Calculations on a neutral W vacancy (site 1 of 4) in monoclinic W4Se7Te in Cm, monoclinic (24-atom simulation cell) with hybrid DFT (HSE06) yield a theoretical widest DOS gap near the Fermi level EF of 0.245 eV and a theoretical HOMO-LUMO gap of 0.245 eV.

With DFT-PBEsol, we obtain for the (001) surface of cubic Co in Fd-3m, cubic (film 6.0 angstroms in thickness) a net magnetization of 1.8 μB/atom.

Measurements on Sb2Se3 (Pnma) find a smallest direct gap of 1.17 eV (orthorhombic, 298 K). With DFT (LDA), we obtain for orthorhombic Sb2Se3 in Pnma, orthorhombic a theoretical smallest direct gap of 0.744 eV.

Calculations on monoclinic SnNbS2Se2 in Pm, monoclinic with r2SCAN+rVV10 (remark: doubtful: it includes the strain energy of another functional's geometry) yield a formation enthalpy of -0.8 eV/atom.

Calculations on Pb4Se3S in Pm-3m with MACE-MPA-0 (machine-learned potential) yield an incompressibility of 45 GPa.

Measurements on SnO (P4/nmm) find an electron affinity of 3.8 eV (printed film about 4 nm thick, UPS). Calculations on a sheet of α-SnO in P4/nmm (5 layers) with PBE+D3(BJ) yield an electron affinity (EA) of 4.0 eV.

Calculations on the (11-20) surface of NiAs-type SnPt in P63/mmc, hexagonal (film 8.2 angstroms in thickness) with DFT-PBEsol yield a N(E) within ~0.2 eV of EF of 0.605 states/eV per atom.

With DFT-PBE, we obtain for neutral F at an interstitial site in trigonal Mg4S2SeTe in P3m1, trigonal (pure-element reservoirs, 32-atom supercell) a defect formation enthalpy ΔHf of -3.5 eV.

With r2SCAN+D3(BJ), we obtain for a neutral Te vacancy (site 3 of 4) in rhombohedral Al2Te3 in R3, rhombohedral (30-atom simulation cell) a mean outward relaxation of the nearest neighbours around the defect of -0.323 Å and a max. displacement of host atoms of 0.328 Å.

Calculations on monoclinic NaKRb2S6 in Cm, monoclinic with WC (remark: doubtful: it includes the strain energy of another functional's geometry) yield a mixing enthalpy with respect to Cmc21 RbKS3 and Cmc21 RbNaS3 of 7.205 meV atom⁻¹.

With PBEsol0, we obtain for an atomically thin sheet of ZrHfS2Te2 an ionisation energy of 5.5 eV.

With DFT-PBEsol, we obtain for the (100) surface of alpha-PbO2-type SnO2 in Pbcn (9.6 Å film) a specific surface energy of 1.8 J/m^2.

With r2SCAN+D3(BJ), we obtain for monoclinic TaScS6 in Pm, monoclinic a volume per atom of 19 Å3/atom.

With DFT-PBE, we obtain for neutral antisite Hg on the Pd sublattice in tetragonal HgPdCs2I6 in I4/mmm, tetragonal (pure-element reservoirs, 40-atom supercell) a defect formation enthalpy ΔHf of 0.3 eV.

With DFT (LDA), we obtain for a neutral Al-on-Sc antisite in ScAlN2 in C2/m (under +1% of biaxial strain in the (11-20) plane ({110} on the underlying cubic axes), 36-atom cell, from the pure elements) (remark: doubtful: it includes the strain energy of another functional's geometry) a defect formation enthalpy ΔHf of 2.1 eV.

With DFT-PBEsol, we obtain for neutral antisite Ta on the Hf sublattice in orthorhombic TaHfSi in Pnma, orthorhombic (24-atom simulation cell) a mean outward relaxation of the nearest neighbours around the defect of -0.021 Å and a max. displacement of host atoms of 0.031 Å.